Calculated properties

## RaB2SnO6 [R-3], neutral Ra vacancy, 40-atom cell
HLE16 results
cell spin magnetic moment: 2 Bohr magnetons
largest on-site spin moment: 0.182 Bohr magnetons

## cubic BaIn$_{2}$O$_{4}$ [Fd$\bar{3}$m], neutral Ba vacancy, supercell of 28 atoms
TASK results
cell spin magnetic moment: 2 Bohr magnetons
largest on-site spin moment: 0.460 Bohr magnetons

## triclinic HMnCl$_{3}$ [P$\bar{1}$], neutral Cl vacancy (site 1 of 3), supercell of 30 atoms
rVV10 results
remark: not the ground state
cell spin magnetic moment: 29 Bohr magnetons
largest on-site spin moment: 4.452 Bohr magnetons

## UO3 [P212121], H substituting for O (site 1 of 3), 1 in 24
DFT (r2SCAN) results
cell spin magnetic moment: 1 Bohr magnetons
largest on-site spin moment: 0.804 Bohr magnetons

## Ca6HfS8 [Fm-3m], neutral Ca vacancy, 30-atom cell
DFT (PBEsol) results
remark: doubtful: the moment doesn't fit the electron count, so bands are partly filled on this k-mesh
cell spin magnetic moment: 1.042 Bohr magnetons
largest on-site spin moment: 0.089 Bohr magnetons

## rhombohedral CsSbCl$_{6}$ [R$\bar{3}$], neutral Cs vacancy, supercell of 32 atoms
DFT (r2SCAN) results
cell spin magnetic moment: 1.003 Bohr magnetons
largest on-site spin moment: 0.042 Bohr magnetons

## chalcopyrite AgGaS$_{2}$, substitutional Te on the Ga site, 1 out of 8
DFT (r2SCAN) results
cell spin magnetic moment: 1 Bohr magnetons
largest on-site spin moment: 0.252 Bohr magnetons

## perovskite LaZrNO$_{2}$, substitutional C on the N site, 1 out of 8
DFT (r2SCAN) results
remark: doubtful
cell spin magnetic moment: 0.333 Bohr magnetons
largest on-site spin moment: 0.165 Bohr magnetons

## cubic Ni$_{2}$SiO$_{4}$ [Fd$\bar{3}$m], substitutional C on the Ni site, 1 out of 16
r²SCAN+rVV10 results
cell spin magnetic moment: 30 Bohr magnetons
largest on-site spin moment: 1.688 Bohr magnetons

## orthorhombic Ba$_{5}$Au$_{2}$Bi [Fmmm], substitutional La on the Ba site (14-fold site), 1 out of 20
AM05 results
remark: doubtful
cell spin magnetic moment: 0.011 Bohr magnetons
largest on-site spin moment: 0.001 Bohr magnetons

## layered LiNbO$_{2}$, substitutional Ca on the Nb site, 1 out of 8
AM05 results
remark: doubtful: the moment doesn't fit the electron count, so bands are partly filled on this k-mesh
cell spin magnetic moment: 0.814 Bohr magnetons
largest on-site spin moment: 0.190 Bohr magnetons

## monoclinic YAgW$_{2}$O$_{8}$ [C2/m], neutral O vacancy (site 4 of 5), supercell of 24 atoms
DFT (PBEsol) results
cell spin magnetic moment: 2 Bohr magnetons
largest on-site spin moment: 0.507 Bohr magnetons

## stannite Cu$_{2}$CoSnS$_{4}$, substitutional Pb on the Cu site, 1 out of 8
vdW-DF-cx results
remark: doubtful
cell spin magnetic moment: 0.000 Bohr magnetons
largest on-site spin moment: 1.934 Bohr magnetons

## tetragonal MnTe [I$\bar{4}$m2], substitutional Sb on the Te site, 1 out of 16
TASK results
remark: doubtful
cell spin magnetic moment: 1 Bohr magnetons

## MnTeMoO$_{6}$, substitutional S on the O site (3-fold site) in a sheet, 1 out of 24
DFT (PBEsol) results
remark: not the ground state
cell spin magnetic moment: 20 Bohr magnetons
largest on-site spin moment: 4.216 Bohr magnetons

## tetragonal TaMo$_{2}$CrN$_{2}$ [P4mm], substitutional S on the N site (next to 4 Cr, 1 Mo and 1 Ta), 1 out of 8
hybrid DFT (HSE06) results
remark: doubtful
cell spin magnetic moment: 9.831 Bohr magnetons
largest on-site spin moment: 2.991 Bohr magnetons